Computed values

Cu2Al2Se2TeS (P1); DFT (PBEsol); longitudinal speed of sound in a polycrystal: 4.827 km/s; transverse speed of sound in a polycrystal: 2.478 km/s; elastic Debye temperature: 296.1 K